Computed values

[r2SCAN] orthorhombic KMgPO4·H2O (space group Pmn2_1), (010) face, K-terminated, with O beneath, from the bulk band edges: CBM depth below vacuum = -0.68 eV
[r2SCAN] orthorhombic GaCuRhCa2 (space group Imm2), (110) face, terminated by a half-occupied layer of Ga, with Ca beneath: work function = 2.97 eV
[HSE06] diamond cubic Si (space group Fd-3m), C on Si's site next to S on Si's site: (1+/0) donor level above the valence band = 0.42 eV, (1+/0) donor level below the conduction band = 0.73 eV
[r2SCAN+rVV10] monoclinic TaTe2 (space group C2/m), V(Ta)⁰, 2a site (0, 0, 0), Ta-rich conditions: formation energy before relaxation = 2.82 eV, ΔM_net = 0.0 μB
[r2SCAN] hexagonal GaMg2 (space group P-62c), (10-10) face, Mg-terminated, with Mg and 2 Ga beneath: γ_surf = 0.77 J/m2
[r2SCAN] Ca5Pd2In (space group I4/mcm), (110) surface, ending in half a plane of Ca4Pd2 over Pd: outward displacement of the outermost Ca atoms relative to the slab centre = -0.28 Å, outward displacement of the outermost Pd atoms relative to the slab centre = -0.33 Å
[HSE06] LaSi2P6 (space group Cmc21), La vacancy, site 4a at 0 0.31 0.98 (remark: further charges may be stable): (1+/0) donor level above the valence band = 0.07 eV, (1+/0) donor level below the conduction band = 1.38 eV, (0/3-) transition level above the valence band = 1.11 eV, (0/3-) transition level below the conduction band = 0.35 eV
[HSE06] Mg4Sb2O9 (space group P-3c1), N on O's site, site 6f at 0.29 0 0.25: (1+/0) donor level above the valence band = 0.85 eV, (1+/0) donor level below the conduction band = 3.97 eV, (0/1-) acceptor level above the valence band = 2.44 eV, (0/1-) acceptor level below the conduction band = 2.38 eV
[r2SCAN with HSE06 band edges] Cu3PSe4 (space group Pmn21), N on Se's site, site 2a at 0 0.15 0.62, in the growth that favours it most: E_f(q = 0, E_F = E_VBM) = 2.09 eV, E_f(q = -1, E_F = E_VBM) = 2.12 eV
[r2SCAN with HSE06 band edges] YZnAsO (space group P4/nmm), Cr on Zn's site (remark: further charges may be stable): number of unpaired electrons in the +1 charge state = 3, number of unpaired electrons in the 0 charge state = 4, number of unpaired electrons in the -1 charge state = 5
[r2SCAN] orthorhombic SnCoTm (space group Pnma), (001) face, Tm-terminated, with Sn beneath: outward displacement of the outermost Tm atoms relative to the slab centre = -0.30 Å
[r2SCAN] Mo3SeTe3 (space group R-3), random alloy: average Mo–Se nearest-neighbor distance = 2.62 Å, average Mo–Te nearest-neighbor distance = 2.79 Å
[r2SCAN] hexagonal AlCoY3S7 (space group P6_3), (10-10) face, S-terminated, with S and Y beneath, from the bulk band edges: ionisation energy = 5.73 eV
[HSE06] rutile GeO2 (space group P4_2/mnm), F(O)-V(Ge) pair (remark: F_O–v_Ge(+2) can rearrange into a lower defect; the host may rearrange around F_O–v_Ge(+2); a lower state of F_O–v_Ge(+2) may be missing; F_O–v_Ge can rearrange into a lower defect; shallow levels aren't counted): most positive stable charge state = 2 e
[HSE06] orthorhombic GaNaH4 (space group Cmcm), (001) face, H-terminated, with NaGaH2 beneath, from the bulk band edges: ionisation energy = 7.34 eV
[r2SCAN with HSE06 band edges] tetragonal TiBaO3, Mo(Ba) (remark: further charges may be stable; By its imaginary polar vibration the perfect crystal would distort at 0 K, and these numbers are for the undistorted form): (4+/3+) transition level above the valence band = 1.89 eV, (4+/3+) transition level below the conduction band = 1.42 eV, (3+/2+) triple donor level above the valence band = 1.99 eV, (3+/2+) triple donor level below the conduction band = 1.32 eV
[r2SCAN] SrSiTeO6 (space group P312), (11-20) surface, ending in O over O and O, from the bulk band edges: CBM depth below vacuum = 3.74 eV
[r2SCAN with HSE06 band edges] LiNbO3-type TiZnO3, V(Ti), in the growth environment that most promotes this defect: E_f(q = +3, E_F = E_VBM) = 3.31 eV, E_f(q = +1, E_F = E_VBM) = 4.15 eV, E_f(q = 0, E_F = E_VBM) = 5.73 eV, E_f(q = -1, E_F = E_VBM) = 7.71 eV, E_f(q = -2, E_F = E_VBM) = 9.53 eV, E_f(q = -3, E_F = E_VBM) = 10.65 eV
[r2SCAN] CuAl2-type NiZr2, (110) face, Zr-terminated, with 2 Ni beneath: work function = 3.53 eV
[r2SCAN] monoclinic VSbO5 (space group C2/c), (100) face, O-terminated, with O and VSbO beneath: outward displacement of the outermost O atoms relative to the slab centre = -0.09 Å
[r2SCAN with HSE06 band edges] baddeleyite-type TaON, F(O): (1+/0) donor level above the valence band = 3.10 eV, (1+/0) donor level below the conduction band = 0.02 eV
[HSE06] 2H-MoS2, Cl(S)-V(Mo) pair (remark: Cl_S–v_Mo(-3) may not be converged): defect magnetic moment μ in the q = -3 state = 0 μB
[r2SCAN+rVV10 with HSE06 band edges] orthorhombic ThBaBr6 (space group Pmma), Ba(i), in the growth environment that most promotes this defect (remark: further charges may be stable): E_f(q = +2, E_F = E_VBM) = -3.72 eV, E_f(q = +1, E_F = E_VBM) = -0.69 eV
[HSE06] bixbyite In2O3 (space group Ia-3), Zn(In)-H(i) pair: pair binding energy (Zn(In)⁰ + H(i)¹⁺ -> (Zn(In)–H(i))¹⁺, isolated defects minus complex) = 0.47 eV, pair binding energy (Zn(In)¹⁻ + H(i)¹⁺ -> (Zn(In)–H(i))⁰, isolated defects minus complex) = 0.86 eV